First-principles data

amorphous Zr2Al2O7, reaction Zr-O + NH3 → Zr-NH2 + H-O of one molecule with one Zr-O bond, at one 2.03 Å bond picked for a low transition state and for a low product, with the attacked Zr bonded to 7 O, and the leaving O to 1 Al and 2 Zr at angles of 104° and 129° to the bond, at the transition state by r2SCAN+rVV10 (remark: a learned potential made the glass; other bonds change too; the attacked bond doesn't fully break) → Bader charge on the attacked Zr atom 2.66 e, Bader charge q(O) of the leaving atom -1.47 e, Bader charge of the nitrogen from the molecule -1.52 e, net Bader charge on the transferring H 0.63 e